DFT results

2H-WSe2 (P63/mmc), interstitial F; r²SCAN+rVV10 with HSE06 band edges; trap level E_t − E_v (-/0): 0.09 eV; trap depth E_c − E_t (-/0): 1.41 eV
LaRh2Sn4 (Pnma), (101) surface, ending in Sn over Sn, Sn and 2 La; DFT-r2SCAN; WF: 3.53 eV
orthorhombic Tb3InS6 (Pnnm), (110) surface plane, terminated by half a layer of In2S4 over S, from the bulk band edges; DFT-HSE06 (remark: 4f levels left out); E_vac − E_CBM: 4.89 eV
4H-SiC, defect pair of fluorine on the carbon site and arsenic on the silicon site; DFT-HSE06; pairing energy (> 0 is attractive) for E_F at the VBM: -1.23 eV; pairing energy (> 0 is attractive) for E_F at midgap: 0.99 eV; pairing energy (> 0 is attractive) for E_F at the CBM: 2.46 eV; pairing energy (> 0 is attractive) for neutral pair from neutral constituents: 2.58 eV
cubic ScN, (100) surface plane, terminated by ScN over ScN, from the bulk band edges; DFT-r2SCAN; E_vac − E_CBM: 3.44 eV
GdVO3 (Pnma), Gd migration by the vacancy mechanism, charge: 3, path: the easiest; r²SCAN+U on a learned potential's paths; diffusion barrier: 2.88 eV
yellow TlI, (001) surface plane, terminated by TlI over TlI, from the bulk band edges; r²SCAN+rVV10; valence band maximum below the vacuum level: 5.63 eV [measured: TlI (Cmcm): ionisation energy 5.6 eV (p-type)]
tetragonal Ag2BeSiSe4 (I-4), beryllium on the silicon site; r²SCAN with HSE06 band edges (remark: further charges may be stable); number of unpaired electrons (q = 0): 0.00; number of unpaired electrons (q = -1): 1; number of unpaired electrons (q = -2): 0.00
monoclinic Ag6W3O8(TeO3)4 (C2/c), oxygen self-interstitial, in equilibrium with the phases into which the crystal would decompose; r²SCAN with HSE06 band edges (remark: further charges may be stable); formation energy in the -1 charge state with the Fermi level at the valence band maximum: 3.74 eV; formation energy in the -2 charge state with the Fermi level at the valence band maximum: 5.10 eV
monoclinic Sc4GeTe4 (C2/m), (101) surface plane, terminated by ScTe2 (out of Sc4GeTe4) over Sc3GeTe2 (out of Sc4GeTe4) and Sc4GeTe4; r²SCAN+rVV10; WF: 5.00 eV
zircon (ZrSiO4), defect pair of phosphorus on the silicon site and nitrogen on the oxygen site; DFT-r2SCAN; lowest energy found at a separation of 3.32 Å relative to the nearest-neighbor pair (charge state 0): 0.72 eV; lowest energy found at a separation of 3.56 Å relative to the nearest-neighbor pair (charge state 0): 0.76 eV; lowest energy found at a separation of 4.01 Å relative to the nearest-neighbor pair (charge state 0): 0.65 eV; lowest energy found at a separation of 4.36 Å relative to the nearest-neighbor pair (charge state 0): 0.75 eV
monoclinic Tl3BS3 (P21/m), boron on the sulfur site, site 4f at 0.25 0.59 0.18; r²SCAN with HSE06 band edges; E_ZPL (electron capture, initial charge +3): 1.38 eV; d_FC (electron capture, initial charge state +3): 0.85 eV; PL peak position for radiative electron capture by the +3 charge state: 0.53 eV; emission linewidth at 300 K for electron capture by the +3 charge state: 0.50 eV
rhombohedral LiV2O4 (R-3m); r²SCAN+U; d_NN(Li–O): 1.92 angstrom; d_NN(V–O): 1.97 angstrom
cubic Au2TiAl (Fm-3m), Al–Ti antisite pair, charge: 0; DFT-r2SCAN; energy cost of swapping two nearby atoms: 0.58 eV
SrGa2S4 (Cccm), (011) surface, ending in 2 S over Ga; DFT-r2SCAN; calculated band gap at the surface: 3.14 eV
Ca3AsCl3 (Pm-3m), O on Cl's site; r²SCAN+rVV10 with HSE06 band edges (remark: further charges may be stable); E_ZPL (electron capture, initial charge 0): 2.17 eV; d_FC (electron capture, initial charge state 0): 0.60 eV; average phonon energy for electron capture in charge state 0: 31 meV; lower bound on the electron–phonon coupling strength (Huang–Rhys S) for electron capture at defect charge 0: 19.4; classical barrier for electron capture by multiphonon emission at a center of charge 0: 1.03 eV; PL peak position for radiative electron capture by the 0 charge state: 1.57 eV